First-principles data

Compound & Symmetry & System & Method & Remark & Specific surface energy [J/m²] \\
\hline
(100)-oriented ordered Ta0.5Nb0.5P surface & No. 44 & 8.3 Å film & PBEsol & doubtful: it includes the strain energy of another functional's geometry & 3.1 \\